Calculated properties

## Ru2B3 [P63/mmc], r2SCAN structure
LAK + Boltzmann transport with a constant mean free path results
remark: not checked against measurements
transverse orbital magnetoresistance Δρ/ρ at Bλ = 100 T nm (averaged over three axes): 0.31 %
transverse orbital magnetoresistance Δρ/ρ at Bλ = 1000 T nm (averaged over three axes): 15 %
orbital LMR at B × MFP = 100 T nm (mean of three axes): 0.024 %
orbital LMR at B × MFP = 1000 T nm (mean of three axes): 0.95 %

## Ti2Ni2In [P4_2/mnm], crystal structure from r2SCAN
LAK + Boltzmann transport with a constant mean free path results
remark: not checked against measurements
transverse orbital magnetoresistance Δρ/ρ at Bλ = 100 T nm (averaged over three axes): 2.0 %
transverse orbital magnetoresistance Δρ/ρ at Bλ = 1000 T nm (averaged over three axes): 35 %
orbital LMR at B × MFP = 100 T nm (mean of three axes): 1.4 %
orbital LMR at B × MFP = 1000 T nm (mean of three axes): 19 %

## IrTe2 [C2/m], r²SCAN geometry, b < c < a setting
PBEsol + Boltzmann transport with a constant mean free path results
remark: not checked against measurements
transverse orbital magnetoresistance Δρ/ρ at Bλ = 100 T nm (averaged over three axes): 1.1 %
transverse orbital magnetoresistance Δρ/ρ at Bλ = 1000 T nm (averaged over three axes): 35 %
orbital LMR at B × MFP = 100 T nm (mean of three axes): 0.81 %
orbital LMR at B × MFP = 1000 T nm (mean of three axes): 27 %

## Pu2C3-type Y2C3, crystal structure from r2SCAN
LAK + Boltzmann transport with a constant mean free path results
remark: not checked against measurements
transverse orbital magnetoresistance Δρ/ρ at Bλ = 100 T nm (averaged over three axes): 3.4 %
transverse orbital magnetoresistance Δρ/ρ at Bλ = 1000 T nm (averaged over three axes): 110 %
orbital LMR at B × MFP = 100 T nm (mean of three axes): 0.83 %
orbital LMR at B × MFP = 1000 T nm (mean of three axes): 9.2 %

## NbPtGe [Pnma], r2SCAN structure, axes b < a < c
PBEsol + Boltzmann transport with a constant mean free path results
remark: not checked against measurements
transverse orbital magnetoresistance Δρ/ρ at Bλ = 100 T nm (averaged over three axes): 2.9 %
transverse orbital magnetoresistance Δρ/ρ at Bλ = 1000 T nm (averaged over three axes): 77 %
orbital LMR at B × MFP = 100 T nm (mean of three axes): 1.8 %
orbital LMR at B × MFP = 1000 T nm (mean of three axes): 37 %

## RhBi2 [P-1], r2SCAN-optimized geometry with lattice parameters a < b < c
LAK + Boltzmann transport with a constant mean free path results
remark: not checked against measurements; without dispersion, so weakly bound layers or chains may lie too far apart
transverse orbital magnetoresistance Δρ/ρ at Bλ = 100 T nm (averaged over three axes): 6.4 %
transverse orbital magnetoresistance Δρ/ρ at Bλ = 1000 T nm (averaged over three axes): 150 %
orbital LMR at B × MFP = 100 T nm (mean of three axes): 3.0 %
orbital LMR at B × MFP = 1000 T nm (mean of three axes): 43 %

## Li2AgSn [F-43m], crystal structure from r2SCAN
HSE06 + Boltzmann transport with a constant mean free path results
remark: not checked against measurements
transverse orbital magnetoresistance Δρ/ρ at Bλ = 100 T nm (averaged over three axes): 0.63 %
transverse orbital magnetoresistance Δρ/ρ at Bλ = 1000 T nm (averaged over three axes): 22 %
orbital LMR at B × MFP = 100 T nm (mean of three axes): 0.56 %
orbital LMR at B × MFP = 1000 T nm (mean of three axes): 17 %

## MgIr3Si7 [R-3c], crystal structure from r2SCAN
HSE06 + Boltzmann transport with a constant mean free path results
remark: not checked against measurements
transverse orbital magnetoresistance Δρ/ρ at Bλ = 100 T nm (averaged over three axes): 1.7 %
transverse orbital magnetoresistance Δρ/ρ at Bλ = 1000 T nm (averaged over three axes): 29 %
orbital LMR at B × MFP = 100 T nm (mean of three axes): 0.85 %
orbital LMR at B × MFP = 1000 T nm (mean of three axes): 13 %

## Hf2Ga3 [Fdd2], r2SCAN structure, axes c < a < b
PBEsol + Boltzmann transport with a constant mean free path results
remark: not checked against measurements
transverse orbital magnetoresistance Δρ/ρ at Bλ = 100 T nm (averaged over three axes): 1.5 %
transverse orbital magnetoresistance Δρ/ρ at Bλ = 1000 T nm (averaged over three axes): 38 %
orbital LMR at B × MFP = 100 T nm (mean of three axes): 0.56 %
orbital LMR at B × MFP = 1000 T nm (mean of three axes): 15 %

## YPdGa [Pnma], DFT-r2SCAN optimised structure, b0 < a0 < c0
HSE06 + Boltzmann transport with a constant mean free path results
remark: not checked against measurements
transverse orbital magnetoresistance Δρ/ρ at Bλ = 100 T nm (averaged over three axes): 2.3 %
transverse orbital magnetoresistance Δρ/ρ at Bλ = 1000 T nm (averaged over three axes): 51 %
orbital LMR at B × MFP = 100 T nm (mean of three axes): 1.2 %
orbital LMR at B × MFP = 1000 T nm (mean of three axes): 22 %

## LuRuGe [Pnma], DFT-r2SCAN optimised structure, b0 < a0 < c0
LAK + Boltzmann transport with a constant mean free path results
remark: not checked against measurements
transverse orbital magnetoresistance Δρ/ρ at Bλ = 100 T nm (averaged over three axes): 1.5 %
transverse orbital magnetoresistance Δρ/ρ at Bλ = 1000 T nm (averaged over three axes): 44 %
orbital LMR at B × MFP = 100 T nm (mean of three axes): 0.85 %
orbital LMR at B × MFP = 1000 T nm (mean of three axes): 17 %

## TaNiAs [Pnma], DFT-r2SCAN optimised structure, b0 < a0 < c0
r2SCAN + Boltzmann transport with a constant mean free path results
remark: not checked against measurements
transverse orbital magnetoresistance Δρ/ρ at Bλ = 100 T nm (averaged over three axes): 8.2 %
transverse orbital magnetoresistance Δρ/ρ at Bλ = 1000 T nm (averaged over three axes): 210 %
orbital LMR at B × MFP = 100 T nm (mean of three axes): 4.2 %
orbital LMR at B × MFP = 1000 T nm (mean of three axes): 50 %

## BaHg2Tl2 [P4_2/mnm], crystal structure from r2SCAN
LAK + Boltzmann transport with a constant mean free path results
remark: not checked against measurements
transverse orbital magnetoresistance Δρ/ρ at Bλ = 100 T nm (averaged over three axes): 4.3 %
transverse orbital magnetoresistance Δρ/ρ at Bλ = 1000 T nm (averaged over three axes): 66 %
orbital LMR at B × MFP = 100 T nm (mean of three axes): 2.3 %
orbital LMR at B × MFP = 1000 T nm (mean of three axes): 26 %

## RhBi3 [Pnma], DFT-r2SCAN optimised structure, b0 < a0 < c0
r2SCAN + Boltzmann transport with a constant mean free path results
remark: not checked against measurements; without dispersion, so weakly bound layers or chains may lie too far apart
transverse orbital magnetoresistance Δρ/ρ at Bλ = 100 T nm (averaged over three axes): 2.2 %
transverse orbital magnetoresistance Δρ/ρ at Bλ = 1000 T nm (averaged over three axes): 58 %
orbital LMR at B × MFP = 100 T nm (mean of three axes): 0.94 %
orbital LMR at B × MFP = 1000 T nm (mean of three axes): 21 %

## cubic Laves phase SrPt2, crystal structure from r2SCAN
HSE06 + Boltzmann transport with a constant mean free path results
remark: not checked against measurements
transverse orbital magnetoresistance Δρ/ρ at Bλ = 100 T nm (averaged over three axes): 1.3 %
transverse orbital magnetoresistance Δρ/ρ at Bλ = 1000 T nm (averaged over three axes): 55 %
orbital LMR at B × MFP = 100 T nm (mean of three axes): 0.66 %
orbital LMR at B × MFP = 1000 T nm (mean of three axes): 18 %

## Nb2CS2 [R-3m], crystal structure from r2SCAN
r2SCAN + Boltzmann transport with a constant mean free path results
remark: not checked against measurements; without dispersion, so weakly bound layers or chains may lie too far apart
transverse orbital magnetoresistance Δρ/ρ at Bλ = 100 T nm (averaged over three axes): 1.5 %
transverse orbital magnetoresistance Δρ/ρ at Bλ = 1000 T nm (averaged over three axes): 53 %
orbital LMR at B × MFP = 100 T nm (mean of three axes): 0.75 %
orbital LMR at B × MFP = 1000 T nm (mean of three axes): 21 %

## V2Al5Ge5 [Cmcm], r2SCAN cell and atomic positions, with b > c > a
HSE06 + Boltzmann transport with a constant mean free path results
remark: not checked against measurements
transverse orbital magnetoresistance Δρ/ρ at Bλ = 100 T nm (averaged over three axes): 2.6 %
transverse orbital magnetoresistance Δρ/ρ at Bλ = 1000 T nm (averaged over three axes): 51 %
orbital LMR at B × MFP = 100 T nm (mean of three axes): 0.81 %
orbital LMR at B × MFP = 1000 T nm (mean of three axes): 14 %

## In4PbBi3 [I4/mcm], r2SCAN structure
PBEsol + Boltzmann transport with a constant mean free path results
remark: not checked against measurements; without dispersion, so weakly bound layers or chains may lie too far apart
transverse orbital magnetoresistance Δρ/ρ at Bλ = 100 T nm (averaged over three axes): 9.0 %
transverse orbital magnetoresistance Δρ/ρ at Bλ = 1000 T nm (averaged over three axes): 150 %
orbital LMR at B × MFP = 100 T nm (mean of three axes): 4.5 %
orbital LMR at B × MFP = 1000 T nm (mean of three axes): 52 %

## Li2PtH2 [Immm], r2SCAN-optimized geometry with lattice parameters a < b < c
HSE06 + Boltzmann transport with a constant mean free path results
remark: not checked against measurements
transverse orbital magnetoresistance Δρ/ρ at Bλ = 100 T nm (averaged over three axes): 0.83 %
transverse orbital magnetoresistance Δρ/ρ at Bλ = 1000 T nm (averaged over three axes): 25 %
orbital LMR at B × MFP = 100 T nm (mean of three axes): 0.77 %
orbital LMR at B × MFP = 1000 T nm (mean of three axes): 23 %

## LaMg2Ni [Cmcm], r2SCAN cell and atomic positions, with b > c > a
r2SCAN + spin-orbit coupling + Boltzmann transport with a constant mean free path results
remark: not checked against measurements
transverse orbital magnetoresistance Δρ/ρ at Bλ = 100 T nm (averaged over three axes): 3.4 %
transverse orbital magnetoresistance Δρ/ρ at Bλ = 1000 T nm (averaged over three axes): 95 %
orbital LMR at B × MFP = 100 T nm (mean of three axes): 1.6 %
orbital LMR at B × MFP = 1000 T nm (mean of three axes): 30 %

## Heusler Ni2CuSb, crystal structure from r2SCAN
LAK + Boltzmann transport with a constant mean free path results
remark: not checked against measurements; the lattice has imaginary phonons at 295 K in one or more functionals
transverse orbital magnetoresistance Δρ/ρ at Bλ = 100 T nm (averaged over three axes): 0.50 %
transverse orbital magnetoresistance Δρ/ρ at Bλ = 1000 T nm (averaged over three axes): 14 %
orbital LMR at B × MFP = 100 T nm (mean of three axes): 0.17 %
orbital LMR at B × MFP = 1000 T nm (mean of three axes): 6.5 %

## PtTe2 [P-3m1], r2SCAN structure
r2SCAN + Boltzmann transport with a constant mean free path results
remark: not checked against measurements; without dispersion, so weakly bound layers or chains may lie too far apart
transverse orbital magnetoresistance Δρ/ρ at Bλ = 100 T nm (averaged over three axes): 1.9 %
transverse orbital magnetoresistance Δρ/ρ at Bλ = 1000 T nm (averaged over three axes): 65 %
orbital LMR at B × MFP = 100 T nm (mean of three axes): 1.5 %
orbital LMR at B × MFP = 1000 T nm (mean of three axes): 50 %

## Nb5Pt3O [P6_3/mcm], crystal structure from r2SCAN
LAK + Boltzmann transport with a constant mean free path results
remark: not checked against measurements
transverse orbital magnetoresistance Δρ/ρ at Bλ = 100 T nm (averaged over three axes): 5.2 %
transverse orbital magnetoresistance Δρ/ρ at Bλ = 1000 T nm (averaged over three axes): 100 %
orbital LMR at B × MFP = 100 T nm (mean of three axes): 2.4 %
orbital LMR at B × MFP = 1000 T nm (mean of three axes): 33 %

## Pt5Al3 [Pbam], geometry optimized at the r²SCAN level, axis convention c < a < b
r2SCAN + spin-orbit coupling + Boltzmann transport with a constant mean free path results
remark: not checked against measurements
transverse orbital magnetoresistance Δρ/ρ at Bλ = 100 T nm (averaged over three axes): 1.7 %
transverse orbital magnetoresistance Δρ/ρ at Bλ = 1000 T nm (averaged over three axes): 44 %
orbital LMR at B × MFP = 100 T nm (mean of three axes): 0.37 %
orbital LMR at B × MFP = 1000 T nm (mean of three axes): 7.8 %

## LuPt2Si2 [I4/mmm], crystal structure from r2SCAN
r2SCAN + Boltzmann transport with a constant mean free path results
remark: not checked against measurements
transverse orbital magnetoresistance Δρ/ρ at Bλ = 100 T nm (averaged over three axes): 0.85 %
transverse orbital magnetoresistance Δρ/ρ at Bλ = 1000 T nm (averaged over three axes): 32 %
orbital LMR at B × MFP = 100 T nm (mean of three axes): 0.32 %
orbital LMR at B × MFP = 1000 T nm (mean of three axes): 11 %

## ZrIn2 [I41/amd], r2SCAN structure
HSE06 + Boltzmann transport with a constant mean free path results
remark: not checked against measurements
transverse orbital magnetoresistance Δρ/ρ at Bλ = 100 T nm (averaged over three axes): 2.9 %
transverse orbital magnetoresistance Δρ/ρ at Bλ = 1000 T nm (averaged over three axes): 61 %
orbital LMR at B × MFP = 100 T nm (mean of three axes): 1.4 %
orbital LMR at B × MFP = 1000 T nm (mean of three axes): 29 %

## Bi2Nb3S6 [P6_3/mcm], crystal structure from r2SCAN
PBEsol + Boltzmann transport with a constant mean free path results
remark: not checked against measurements
transverse orbital magnetoresistance Δρ/ρ at Bλ = 100 T nm (averaged over three axes): 1.1 %
transverse orbital magnetoresistance Δρ/ρ at Bλ = 1000 T nm (averaged over three axes): 26 %
orbital LMR at B × MFP = 100 T nm (mean of three axes): 0.15 %
orbital LMR at B × MFP = 1000 T nm (mean of three axes): 2.3 %

## MoBe12 [I4/mmm], r2SCAN structure
LAK + Boltzmann transport with a constant mean free path results
remark: not checked against measurements
transverse orbital magnetoresistance Δρ/ρ at Bλ = 100 T nm (averaged over three axes): 3.0 %
transverse orbital magnetoresistance Δρ/ρ at Bλ = 1000 T nm (averaged over three axes): 72 %
orbital LMR at B × MFP = 100 T nm (mean of three axes): 1.2 %
orbital LMR at B × MFP = 1000 T nm (mean of three axes): 16 %

## Cu3Al [Pmmn], r2SCAN cell and atomic positions, with b > c > a
LAK + Boltzmann transport with a constant mean free path results
remark: not checked against measurements
transverse orbital magnetoresistance Δρ/ρ at Bλ = 100 T nm (averaged over three axes): 1.8 %
transverse orbital magnetoresistance Δρ/ρ at Bλ = 1000 T nm (averaged over three axes): 35 %
orbital LMR at B × MFP = 100 T nm (mean of three axes): 0.84 %
orbital LMR at B × MFP = 1000 T nm (mean of three axes): 15 %

## La3B2N4 [Immm], r2SCAN-optimized geometry with lattice parameters a < b < c
HSE06 + Boltzmann transport with a constant mean free path results
remark: not checked against measurements
transverse orbital magnetoresistance Δρ/ρ at Bλ = 100 T nm (averaged over three axes): 0.40 %
transverse orbital magnetoresistance Δρ/ρ at Bλ = 1000 T nm (averaged over three axes): 16 %
orbital LMR at B × MFP = 100 T nm (mean of three axes): 0.099 %
orbital LMR at B × MFP = 1000 T nm (mean of three axes): 5.4 %

## Mg5Tl2 [Ibam], geometry optimized at the r²SCAN level, axis convention c < a < b
PBEsol + Boltzmann transport with a constant mean free path results
remark: not checked against measurements
transverse orbital magnetoresistance Δρ/ρ at Bλ = 100 T nm (averaged over three axes): 5.6 %
transverse orbital magnetoresistance Δρ/ρ at Bλ = 1000 T nm (averaged over three axes): 86 %
orbital LMR at B × MFP = 100 T nm (mean of three axes): 3.0 %
orbital LMR at B × MFP = 1000 T nm (mean of three axes): 33 %

## LuAuSi [P-6m2], r2SCAN structure
LAK + Boltzmann transport with a constant mean free path results
remark: not checked against measurements
transverse orbital magnetoresistance Δρ/ρ at Bλ = 100 T nm (averaged over three axes): 1.4 %
transverse orbital magnetoresistance Δρ/ρ at Bλ = 1000 T nm (averaged over three axes): 77 %
orbital LMR at B × MFP = 100 T nm (mean of three axes): 0.17 %
orbital LMR at B × MFP = 1000 T nm (mean of three axes): 3.2 %